{"compound": "zinc blende carborundum", "system": "Cu_Si, 3C polytype, charge 0, spin 3/2, about Td symmetry, nucleus: C with 4 Si at 1.88 to 1.89 Å, 4.76 Å from the atom with the most spin, mean of 12 alike", "method": "r2SCAN on HSE06 geometries", "remark": "in a test radical the isotropic part was over 25% off the all-electron value", "isotropic ¹³C hyperfine coupling constant [MHz]": 4.73, "¹³C anisotropic hyperfine parameter b (A∥ = a + 2b) [MHz]": 1.44}
{"compound": "C (carbon)", "space_group": "Fd-3m", "system": "Cd_C, charge 0, spin 1, about C3v symmetry, nucleus: C with 4 C at 1.52 to 1.55 Å, 2.29 Å from the atom with the most spin, mean of 6 alike", "method": "r2SCAN on HSE06 geometries", "remark": "in a test radical the isotropic part was over 25% off the all-electron value", "isotropic ¹³C hyperfine coupling constant [MHz]": 16.8, "¹³C anisotropic hyperfine parameter b (A∥ = a + 2b) [MHz]": 2.43}
{"compound": "α-Al2O3", "space_group": "R-3c", "system": "C on Al's site next to C on O's site, charge 0, spin 1/2, about C1 symmetry, nucleus: C with 1 C at 1.34 Å and 2 O at 1.36 to 1.37 Å, part of the defect, 1.34 Å from the atom with the most spin", "method": "DD-PBE0 on HSE06 geometries", "isotropic ¹³C hyperfine coupling constant [MHz]": -40.6, "¹³C anisotropic hyperfine parameter b (A∥ = a + 2b) [MHz]": -4.47, "spin-up minus spin-down electron count in the atom's Voronoi cell [electrons]": 0.001}
{"compound": "HfO2", "space_group": "Pca21", "system": "C on O's site next to C on O's site, charge +1, spin 1/2, on the O site with 4 Hf at a mean 2.18 Å and the O site with 4 Hf at a mean 2.18 Å, about C1 symmetry, nucleus: C with 1 C at 1.31 Å and 4 Hf at 2.23 to 2.58 Å, part of the defect and with the most spin", "method": "DD-PBE0 on HSE06 geometries", "remark": "the electron may be partly the host's own", "isotropic ¹³C hyperfine coupling constant [MHz]": 5.19, "¹³C anisotropic hyperfine parameter b (A∥ = a + 2b) [MHz]": 27.8, "spin-up minus spin-down electron count in the atom's Voronoi cell [electrons]": 0.303}
{"compound": "monoclinic zirconium(IV) oxide", "space_group": "P2₁/c", "system": "Mg_Zr-C_O pair, charge 0, spin 1, on the O site with 3 Zr at a mean 2.09 Å, about C1 symmetry, nucleus: C with 1 O at 1.32 Å, 3 Zr at 2.36 to 2.71 Å and 1 Mg at 2.40 Å, part of the defect and with the most spin", "method": "PBEsol on HSE06 geometries", "isotropic ¹³C hyperfine coupling constant [MHz]": 39.7, "¹³C anisotropic hyperfine parameter b (A∥ = a + 2b) [MHz]": -26.8, "spin-up minus spin-down electron count in the atom's Voronoi cell [electrons]": 1.087}
{"compound": "Ge (germanium)", "system": "N_Ge-C_Ge pair, at the measured lattice, charge -2, spin 1/2, about C1 symmetry, nucleus: C with 1 N at 1.24 Å and 2 Ge at 2.05 to 2.10 Å, part of the defect, 4.3 Å from the atom with the most spin", "method": "DD-PBE0 on HSE06 geometries", "remark": "probably depends on the cell's size", "isotropic ¹³C hyperfine coupling constant [MHz]": 2.58, "¹³C anisotropic hyperfine parameter b (A∥ = a + 2b) [MHz]": -0.15, "spin-up minus spin-down electron count in the atom's Voronoi cell [electrons]": 0.003}
{"compound": "BN (boron nitride)", "space_group": "F-43m", "system": "S_N-C_N pair, charge +1, spin 1/2, about Cs symmetry, nucleus: C with 4 B at 1.57 to 1.70 Å, part of the defect and with the most spin", "method": "DD-PBE0 on HSE06 geometries", "isotropic ¹³C hyperfine coupling constant [MHz]": 16.4, "¹³C anisotropic hyperfine parameter b (A∥ = a + 2b) [MHz]": 41.8, "spin-up minus spin-down electron count in the atom's Voronoi cell [electrons]": 0.353}